formula & symmetry & system & theory & result \\
\hline
TiW₃ & R3̄m, no. 166 & (0001) face, t_film = 4.6 Å & PBEsol & surface energy 3.56 J/m2 \\
Mg₂ZrIr₃ & P2/m, no. 10 & - & r2SCAN & lattice constant a 4.482 Å; lattice constant b 6.285 Å; lattice constant c 7.066 Å \\